Q: What does DFT-r2SCAN give for the Mg_{Al} defect in luzonite Ga0.75Al0.25As [P-43m] (atomically ordered alloy)?
A: The Bader charge of the Mg atom in charge state -1 is 1.59 e.